{"compound": "AlInO3", "space_group": "#186", "system": "(10-10) slab", "method": "r2SCAN meta-GGA", "ionization potential (IP) [eV]": 4.79}